compound	system	functional	remark	ground-state Bader charge of Ge [e]	change in Ge Bader charge relative to the perfect crystal [e]
Ge (germanium)	Ir_Ge, at the measured lattice, charge -1, atom: Ge with 1 Ir at 2.35 Å and 3 Ge at 2.44 to 2.49 Å, 2.3 Å from the defect	DFT (r2SCAN)	the ground state's spin is unsure	0.25	0.25